First-principles data

polar Pca2₁ Hf₀.₅Zr₀.₅O₂ containing Y on 6.25% of cation sites together with compensating O-site vacancies on 1.56% of O sites, uniform switching through the tetragonal structure, (111) film, ε_biax = -2%, one quasirandom Hf₁₅Zr₁₅Y₂O₆₃ cell by DFT-PBEsol (remark: the same calculation in r2SCAN+rVV10 missed its lab check; real films switch at far lower fields) → intrinsic coercive field for forward switching, from the steepest slope of the energy path 8.1 MV/cm, homogeneous-switching coercive field from the path's steepest slope, backward 7.4 MV/cm
Hf₀.₅Zr₀.₅O₂:Si (Pca2₁, Si on 6.25% of cation sites), σ = 0, one Hf₁₅Zr₁₅Si₂O₆₄ SQS supercell, coherent polarization reversal with polar/spacer layer exchange by DFT-r2SCAN (remark: the same calculation in r2SCAN+rVV10 missed its lab check; another path to the same state is lower; real films switch at far lower fields) → intrinsic coercive field for forward switching, from the steepest slope of the energy path 9.4 MV/cm, homogeneous-switching coercive field from the path's steepest slope, backward 10.8 MV/cm
wurtzite Ga₀.₇₅Sc₀.₂₅N with 4.17% In on the cation sublattice, 0 GPa, one Ga₃₄Sc₁₂In₂N₄₈ quasirandom supercell, spatially uniform +P to −P switching through P6_3/mmc by DFT-r2SCAN (remark: the same calculation in r2SCAN+rVV10 missed its lab check; real films switch at far lower fields) → intrinsic coercive field for forward switching, from the steepest slope of the energy path 26.2 MV/cm, homogeneous-switching coercive field from the path's steepest slope, backward 26.0 MV/cm
La,Nb-codoped polar orthorhombic HfO₂ (Pca2₁) with 3.12% La and 3.12% Nb on the cation sites, 0 GPa, one Hf₃₀LaNbO₆₄ quasirandom supercell, spatially uniform +P to −P switching, cross-plane oxygen motion through Pbcm by DFT-PBEsol (remark: the same calculation in r2SCAN+rVV10 missed its lab check; real films switch at far lower fields) → intrinsic coercive field for forward switching, from the steepest slope of the energy path 18.4 MV/cm, homogeneous-switching coercive field from the path's steepest slope, backward 19.2 MV/cm
polar orthorhombic (space group No. 29) HfO₂ co-substituted with Al (12.5% of cation sites) and Ti (6.25% of cation sites) plus compensating O-site vacancies (3.12% of O sites), σ = 0, one Hf₂₆Al₄Ti₂O₆₂ SQS supercell, coherent polarization reversal with polar/spacer layer exchange by DFT (LDA) (remark: the same calculation in r2SCAN+rVV10 missed its lab check; the polar phase is strongly distorted; real films switch at far lower fields) → intrinsic coercive field for forward switching, from the steepest slope of the energy path 8.5 MV/cm, homogeneous-switching coercive field from the path's steepest slope, backward 12.2 MV/cm
Hf₀.₅Zr₀.₅O₂:Si (Pca2₁, Si on 6.25% of cation sites), (111) film with εxx = εyy = -1% in the film plane, one Hf₁₅Zr₁₅Si₂O₆₄ SQS supercell, homogeneous reversal via space group Pbcm, O atoms traversing the cation planes by r²SCAN+rVV10 (remark: this method missed its lab check; real films switch at far lower fields) → intrinsic coercive field for forward switching, from the steepest slope of the energy path 20.1 MV/cm, homogeneous-switching coercive field from the path's steepest slope, backward 22.2 MV/cm
HfO₂ in space group Pca2₁ (No. 29), (111) film, +3% biaxial strain, homogeneous switching with exchange of the polar and spacer layers by DFT-r2SCAN (remark: the same calculation in r2SCAN+rVV10 missed its lab check; real films switch at far lower fields) → intrinsic coercive field for forward switching, from the steepest slope of the energy path 12.7 MV/cm, homogeneous-switching coercive field from the path's steepest slope, backward 13.0 MV/cm
ZrO₂ in space group Pca2₁ (No. 29), (111) film, +2% biaxial strain, homogeneous switching via the tetragonal phase by DFT-r2SCAN (remark: the same calculation in r2SCAN+rVV10 missed its lab check; real films switch at far lower fields) → intrinsic coercive field for forward switching, from the steepest slope of the energy path 7.9 MV/cm, homogeneous-switching coercive field from the path's steepest slope, backward 7.4 MV/cm